Calculated properties

formula; space group; system; theory; remark; result
alpha-quartz SiO2; P3221; Mg on Si's site, net spin 1 μB at charge +1 and 0 μB at charge 0; HSE06 + one-dimensional multiphonon theory; "it has rearranged away from the named sites; the same atoms are lower as another defect; such values missed their lab check badly, and real capture can be far faster"; "σp (direct multiphonon, 300 K, q = 0) 4.1e-15 cm²; σp (direct multiphonon, 150 K, q = 0) 5.9e-15 cm²; σp (direct multiphonon, 450 K, q = 0) 3.2e-15 cm²; hole trapping coefficient at 300 K via direct multiphonon emission, trap charge state 0 prior to capture 2.3e-08 cm³/s; thermal activation energy of σp near 300 K, hole capture by the defect in charge state 0 -0.01 eV"
corundum (Al₂O₃); -; point defect Ga_{Al}, total spin moment of 1 μB in the -1 charge state and 0 μB in the -2 charge state; HISS + one-dimensional multiphonon theory with HSE06 coupling; "one charge is never the lowest (negative U); such values missed their lab check badly, and real capture can be far faster"; electron capture cross section by direct multiphonon emission at 300 K for the defect in charge state -1 9.4e-16 cm²
zinc-blende SiGe; F4̄3m; point defect Siᵢ, chemically ordered alloy, total spin moment of 1 μ_B in the +1 charge state and 0 μ_B in the 0 charge state; HISS + one-dimensional multiphonon theory with HSE06 coupling; "one charge is never the lowest (negative U); one vibration describes it poorly; such values missed their lab check badly, and real capture can be far faster"; σp (direct multiphonon, 300 K, q = 0) 3.4e-14 cm²
InGaZnO₄; P2/m; point defect Sb_{Ga}, no cation disorder, net spin moment per supercell 0 μB in charge state +2 and 1 μB in charge state +1; HISS + one-dimensional multiphonon theory with HSE06 coupling; "one charge is never the lowest (negative U); from an extrapolated curve; near or past the s-wave limit, so it only shows fast capture; such values missed their lab check badly, and real capture can be far faster"; electron capture cross section by direct multiphonon emission at 300 K for the defect in charge state +2 4.2e-13 cm²
hexagonal GaN; -; point defect Si_{N}, total magnetization (μB): 1 for q = +2, 2 for q = +1, metastable minimum for q = +2; HISS + one-dimensional multiphonon theory with HSE06 coupling; "one charge is never the lowest (negative U); the same atoms are lower as another defect; the carrier changes its orbital on the way; from an extrapolated curve; other routes probably dominate; such values missed their lab check badly, and real capture can be far faster"; σp (direct multiphonon, 300 K, q = +1) 2e-19 cm²
beta-Si₃N₄; P6₃/m; point defect Cr_{Si}, total spin moment of 3 μB in the -1 charge state and 4 μB in the -2 charge state; r2SCAN + one-dimensional multiphonon theory with HSE06 coupling; such values missed their lab check badly, and real capture can be far faster; electron capture cross section by direct multiphonon emission at 300 K for the defect in charge state -1 7.7e-20 cm²
zinc-blende GaAs; F4̄3m; Vac_{As}–Si_{Ga} complex, total magnetization (μB): 0 for q = +2, 1 for q = +1, metastable minimum for q = +2; r2SCAN + one-dimensional multiphonon theory with HSE06 coupling; "one charge is never the lowest (negative U); the pair isn't bound at some charges; one vibration describes it poorly; such values missed their lab check badly, and real capture can be far faster"; σp (direct multiphonon, 300 K, q = +1) 3.8e-16 cm²
diamond cubic Si; Fd3̄m; Sn_{Si}–Pt_{Si} complex, total spin moment of 0 μB in the 0 charge state and 1 μB in the -1 charge state; DD-r2SCAN + one-dimensional multiphonon theory with HSE06 coupling; "the spin is unsure; from an extrapolated curve; such values missed their lab check badly, and real capture can be far faster"; electron capture cross section by direct multiphonon emission at 300 K for the defect in charge state 0 3e-15 cm²
monoclinic HfO2; P21/c; interstitial Mo, net spin 1 μB at charge -1 and 0 μB at charge -2; r2SCAN + one-dimensional multiphonon theory with HSE06 coupling; "the carrier changes its orbital on the way; such values missed their lab check badly, and real capture can be far faster"; electron capture cross section by direct multiphonon emission at 300 K for the defect in charge state -1 1.5e-19 cm²
zinc-blende InP; F4̄3m; point defect Au_{In}, total spin moment of 2 μB in the 0 charge state and 1 μB in the -1 charge state; HISS + one-dimensional multiphonon theory with HSE06 coupling; "the spin is unsure; from an extrapolated curve; other routes probably dominate; such values missed their lab check badly, and real capture can be far faster"; σp (direct multiphonon, 300 K, q = -1) 1.2e-16 cm²
4H-SiC; -; point defect Cl_{C}, h configuration on the C sublattice, M(q = +1) = 0 μ_B, M(q = 0) = 1 μ_B; HSE06 + one-dimensional multiphonon theory; "the spin is unsure; a lower electronic state was found; the carrier changes its orbital on the way; from an extrapolated curve; near or past the s-wave limit, so it only shows fast capture; such values missed their lab check badly, and real capture can be far faster"; "electron capture cross section by direct multiphonon emission at 300 K for the defect in charge state +1 2.6e-13 cm²; electron capture cross section by direct multiphonon emission at 150 K for the defect in charge state +1 5.4e-13 cm²; electron capture cross section by direct multiphonon emission at 450 K for the defect in charge state +1 1.6e-13 cm²; Cn (300 K, direct multiphonon capture, defect charge q = +1 before capture) 5e-06 cm³/s; activation energy of the electron capture cross-section near 300 K, charge state +1 -0.03 eV"
wurtzite AlN; P6₃mc; point defect Hᵢ, total spin moment of 1 μB in the 0 charge state and 0 μB in the -1 charge state; HSE06 + one-dimensional multiphonon theory; "one charge is never the lowest (negative U); other routes probably dominate; such values missed their lab check badly, and real capture can be far faster"; "σp (direct multiphonon, 300 K, q = -1) 3.4e-19 cm²; σp (direct multiphonon, 150 K, q = -1) 4.8e-19 cm²; σp (direct multiphonon, 450 K, q = -1) 4.2e-19 cm²; hole trapping coefficient at 300 K via direct multiphonon emission, trap charge state -1 prior to capture 3.1e-12 cm³/s; thermal activation energy of σp near 300 K, hole capture by the defect in charge state -1 0.00 eV"